Calculated properties

[DFT (r2SCAN)] layered hexagonal (held flat) ZnS with Cd on 8.33% of the cation sites, stress-free, one quasi-random Zn44Cd4S48 cell (remark: not checked against measurements): cell parameter a = 3.969 Å, lattice parameter c = 5.968 Å
[DFT (r2SCAN)] Nb-doped MgZnO2 (Pmc2₁) with 3.12% of the Zn sites replaced by Nb (6.6×10²⁰ cm⁻³), ordered alloy, periodic array of neutral dopants, at the undoped r2SCAN lattice (remark: not checked against measurements): change in Fermi level penetration into the conduction band caused by the spin–orbit interaction (undoped host, rigid-band model, matched electron concentration) = 0.000 eV
[DFT (r2SCAN)] zinc-blende InP [F-43m], interstitial Pd, in the lowest form on its migration path (remark: this method missed its lab check): V_rel (q = 0) = 9.8 Å^3
[harmonic transition-state theory on optB88-vdW//rev-vdW-DF2] BH2OC(CH3)(CHC(CH3)(O))* → BH2* + acac* on Ir(100), acac: acetylacetonate (remark: the same calculation in rev-vdW-DF2 missed its lab check on barriers; a bond is so stretched that an adsorbate may be little more than its pieces; a lower, chelated state may have been missed; the barrier may be far too high, as the path may not begin at the reactant's lowest pose; a reactant or product has no intact minimum; further bonds break past the saddle): 200 °C forward rate constant, log10(k/s⁻¹) = -0.5, 300 °C forward rate constant, log10(k/s⁻¹) = 2.0, 400 °C forward rate constant, log10(k/s⁻¹) = 3.7
[RPBE + harmonic transition-state theory on rescaled r²SCAN geometries and vibrations] Ta2AlC [No. 194], interstitial Cl diffusion, in the fastest direction, within the (001) plane (remark: not checked against measurements): log10 diffusivity (m²/s, T = 100 °C) = -35.2, log10 diffusivity (m²/s, T = 400 °C) = -22.1, log10 diffusivity (m²/s, T = 800 °C) = -16.1, apparent activation energy of the diffusion coefficient at 400 °C = 2.17 eV, base-10 logarithm of the Arrhenius prefactor for diffusion in m²/s at 400 °C = -5.9
[HSE06 on r²SCAN geometries] a-In–Ga–Zn–O with cation ratio In:Ga:Zn = 3:2:1, In atom (bonded to 6 O; 3.66 Å from the defect) at an O vacancy holding one H (charge +1; as H on metal; the missing O was bonded to 1 In, 1 Ga and 1 Zn; nearest metals Ga at 1.7 Å, In at 2.0 Å, Zn at 3.2 Å, Ga at 3.2 Å and In at 3.7 Å) (remark: such values missed their lab check, which had only other elements; a learned potential made the glass; includes a lasting rearrangement of the glass): ¹¹⁵In C_Q = -386 MHz
[r²SCAN+rVV10 + harmonic transition-state theory on rescaled r²SCAN geometries and vibrations] Al [No. 225], interstitial He diffusion, under 1 bar of He, as if the solution stayed dilute and no compound formed (remark: not checked against measurements; rough, as the barrier is comparable to kT): log₁₀[Φ/(atoms m⁻¹ s⁻¹)] at 100 °C = -37.0, log₁₀[Φ/(atoms m⁻¹ s⁻¹)] at 400 °C = -13.0, log₁₀[Φ/(atoms m⁻¹ s⁻¹)] at 800 °C = -1.9
[r²SCAN on HSE06 geometries] monoclinic HfO2 [P21/c], Si on Hf's site next to Zr on Hf's site, charge +1, spin 1/2, about C1 symmetry, nucleus: Hf with 7 O at 2.02 to 2.39 Å, 2.07 Å from the atom with the most spin (remark: the isotropic part lacks core polarization): isotropic hyperfine coupling constant of ¹⁷⁷Hf = -19.8 MHz, axial part (A∥ − A_iso)/2 of the ¹⁷⁷Hf hyperfine tensor = -0.87 MHz
[RPBE-D3//r²SCAN+rVV10] W(NtBu)2(NMe2)2 adsorbed on hydroxylated wurtzite ZnO(0001), with 5.6 bridging OH per nm², coverage 0.69 per nm², intact (remark: not checked against measurements; the slab has an unscreened polarization field; a bond of the surface opens): electronic adsorption energy ΔE_ads, exothermic negative = -2.67 eV
[harmonic transition-state theory on optB88-vdW//rev-vdW-DF2] reaction Co(iPr-dad)2* → Co(iPr-dad)* + iPr-dad* on Co/Si-terminated CoSi(100) precovered with 5.1 Cl per nm², 1.56 nm² cell, iPr-dad: 1,4-diisopropyl-1,4-diazabutadiene (remark: the same calculation in rev-vdW-DF2 missed its lab check on clean surfaces' barriers; the barrier may be far too high, as the path may not begin at the reactant's lowest pose; the surface itself rearranges; the layer rearranges into a higher form than its reference, and a lower one may exist; a lower path may have been missed; DFT didn't follow the whole path; may be too fast, as any rise to the separated fragments isn't counted): 200 °C forward rate constant, log10(k/s⁻¹) = -11.4, 300 °C forward rate constant, log10(k/s⁻¹) = -7.3, 400 °C forward rate constant, log10(k/s⁻¹) = -4.4, log10(reaction probability per collision from the gas) at 300 °C, site blocking by the layer ignored = -10.6
[ωB97M-V//r²SCAN+rVV10] SiH2I2 adsorbed on a free monolayer of WSe2, coverage 0.66 per nm², intact (remark: not checked against measurements): electronic adsorption energy ΔE_ads, exothermic negative = -0.55 eV
[ωB97M-V/C-PCM//B3LYP-D4] the aqueous cleavage of the Y-O bond of Y(OH)F(H2O)-OY(OH)2(H2O) (a cluster model of Y2O3) by HF with H3O⁺, 3 further explicit waters, etchant at 1 mol/L, its parts already together, a path on which the metal first binds the new group (remark: this method missed its lab check; the change with temperature is unreliable; the metal has fewer neighbors than in many solids, so may react far more easily than its film; the metal may hold too few waters; ωB97M-V's barriers on metals are below measured ones; forms with a further bridge, which can be much lower, were left out): log10 of the per-bond transition state theory rate in s⁻¹ at 80 °C with 1 M preformed etchant complex = 3.5